MgHfZrPd (P4mm), (110) surface, 9.2 Å film by DFT-PBEsol → surface energy per unit area 1.66 J m⁻²
Al5Rh4Ru(110) slab (P4/mmm), t_film = 4.2 Å by PET-MAD-S 1.6 (machine-learned potential) → surface energy per unit area 2.28 J m⁻²
Mo2NbTa(110) slab (P4/mmm), t_film = 9.0 Å by PET-MAD-S 1.6 (machine-learned potential) → surface energy per unit area 2.78 J m⁻²
InPt8(100) slab (I4/mmm), t_film = 8.4 Å by MACE-MPA-0 (machine-learned potential) → surface energy per unit area 1.90 J m⁻²
V2CGe (P63/mmc), (11-20) surface, 7.4 Å film by DFT (r2SCAN) → surface energy per unit area 2.53 J m⁻²
SrTeO4(010) slab (P2/c), t_film = 12.1 Å by HISS+SOC (remark: doubtful: it includes the strain energy of another functional's geometry) → surface energy per unit area 0.45 J m⁻²
Zn2Au2CaSr(11-20) slab (P-3m1), t_film = 11.3 Å by DFT-PBEsol → surface energy per unit area 0.88 J m⁻²
CuPdSrGe2(100) slab (I-4m2), t_film = 8.6 Å by hybrid DFT (HSE06) (remark: doubtful: it includes the strain energy of another functional's geometry) → surface energy per unit area 1.00 J m⁻²
Co4CuAl5 (P4/mmm), (110) surface, 8.0 Å film by r²SCAN+rVV10 (remark: doubtful: it includes the strain energy of another functional's geometry) → surface energy per unit area 2.44 J m⁻²
2H-Au(11-20) slab, t_film = 5.7 Å by hybrid DFT (HSE06) (remark: doubtful: it includes the strain energy of another functional's geometry) → surface energy per unit area 0.98 J m⁻² [lab value: Au (fcc, Fm-3m): mean surface energy 1.4 J/m²]
Ta3WRu2 (P4/mmm), (101) surface, 6.0 Å film by GAM (remark: doubtful: it includes the strain energy of another functional's geometry) → surface energy per unit area 3.87 J m⁻²
WTa2N3(11-20) slab (P-6m2), t_film = 5.8 Å by PET-OMat-S (machine-learned potential) → surface energy per unit area 2.16 J m⁻²
Al3Ir2La(110) slab (Cmcm), t_film = 6.2 Å by PET-OMat-S (machine-learned potential) → surface energy per unit area 1.33 J m⁻²
TiSiO4(100) slab (P-42_1m), t_film = 4.4 Å by DFT-PBEsol → surface energy per unit area 0.80 J m⁻²
Nb3Ru4Al (P4/mmm), (110) surface, 6.5 Å film by DFT-PBEsol → surface energy per unit area 2.40 J m⁻²
Nb3N(100) slab (Pnma), t_film = 13.7 Å by hybrid DFT (HSE06) (remark: doubtful: it includes the strain energy of another functional's geometry) → surface energy per unit area 2.53 J m⁻²
Al4Fe5Si(101) slab (P4/mmm), t_film = 11.0 Å by rMS-RPBEl (remark: doubtful: it includes the strain energy of another functional's geometry) → surface energy per unit area 2.24 J m⁻²
Ge4S2SeTe(11-20) slab (R3m), t_film = 3.9 Å by PET-OMat-S (machine-learned potential) → surface energy per unit area 0.14 J m⁻²
ZnNi2Mn(110) slab (Fm-3m), t_film = 8.0 Å by DFT (r2SCAN) → surface energy per unit area 1.96 J m⁻²
Hf8C2N3(100) slab (C2/m), t_film = 10.5 Å by hybrid DFT (HSE06) (remark: doubtful: it includes the strain energy of another functional's geometry) → surface energy per unit area 3.06 J m⁻²
AuMn4C2As(11-20) slab (P-6m2), t_film = 7.4 Å by MACE-MPA-0 (machine-learned potential) → surface energy per unit area 1.49 J m⁻²
CrRb2Cl4(100) slab (I4/mmm), t_film = 12.4 Å by hybrid DFT (HSE06) (remark: doubtful: it includes the strain energy of another functional's geometry) → surface energy per unit area 0.15 J m⁻²
Zn3CdSe2Te2(11-20) slab (P3m1), t_film = 10.5 Å by r²SCAN+D3(BJ)-ATM → surface energy per unit area 0.29 J m⁻²
NiCo2Fe2(11-20) slab (R3m), t_film = 6.2 Å by MACE-MPA-0 (machine-learned potential) → surface energy per unit area 2.34 J m⁻²
AgLa3Mg2(101) slab (P4/mmm), t_film = 11.0 Å by DFT (r2SCAN) → surface energy per unit area 0.92 J m⁻²
Ca2RuZn6 (P-3m1), (0001) surface, 11.6 Å film by DFT (r2SCAN) → surface energy per unit area 0.86 J m⁻²
Ba3Ni2O6 (I4/mmm), (101) surface, 3.8 Å film by MACE-MPA-0 (machine-learned potential) → surface energy per unit area 0.63 J m⁻²
RuCs2O2Cl4(100) slab (I4/mmm), t_film = 14.5 Å by r²SCAN+rVV10 → surface energy per unit area 0.18 J m⁻²
Sn6Co4Y(001) slab (I-42m), t_film = 13.9 Å by DFT-PBEsol → surface energy per unit area 1.13 J m⁻²
BaBF5(100) slab (Pmn2_1), t_film = 12.4 Å by DFT-PBEsol → surface energy per unit area 0.33 J m⁻²
FePd2Ni6 (C2/m), (100) surface, 10.2 Å film by hybrid DFT (HSE06) (remark: doubtful: it includes the strain energy of another functional's geometry) → surface energy per unit area 1.74 J m⁻²
Ga2InAuLa(100) slab (Imm2), t_film = 6.5 Å by DFT-PBEsol → surface energy per unit area 1.06 J m⁻²